Computed values

TaHf5CN5 (P3m1, no. 156), under 8 GPa pressure / DFT-PBE / calculated band gap: 0.00 eV
GeTiO3 (Pm-3m, no. 221) / SevenNet-l3i5 (machine-learned potential) / energy of formation: -1.93 eV/atom
SnHfS4 (P3m1, no. 156), +0.75% [1-100]/[11-20] shear strain / DFT (LDA) (remark: doubtful) / mean electron mass: 0.48 m_e
Ta3HfC2N2 (P3m1, no. 156), -0.8% [0001] uniaxial strain / RPBE / density of states within about 0.2 eV of the Fermi level: 0.407 states/eV per atom
Sb2STe2 (P3m1, no. 156), (0001) plane strained biaxially by -3.6% / PBE+D3(BJ) / energy relative to the unstrained cell: 20.09 meV/atom / mean in-plane stress, positive in tension: -3.204 GPa
ordered Zr0.5Hf0.5O2 (I-4m2, no. 119), lattice parameters set to ZrTiO4 values / DFT (LDA) / calculated smallest direct gap: 4.378 eV
Zr2HfO6 (C2, no. 5), -1.2% [100] uniaxial strain / DFT-PBE / calculated smallest direct gap: 4.636 eV
PdSrO2 (P4/mmm, no. 123), (100) plane strained biaxially by -1% / DFT-PBEsol / volume: 13.7 Å³/atom